Computed values

- CoNiMn₂ (P4/mmm): LDA (remark: doubtful: it includes the strain energy of another functional's geometry) energy of mixing from NiMn and CoMn in the Pm-3m structure 15.54 meV/atom
- Co₃NiMn₄ (Im3̄m): mBEEF (remark: doubtful: it includes the strain energy of another functional's geometry) energy of mixing from NiMn and CoMn in the Pm-3m structure -13.79 meV/atom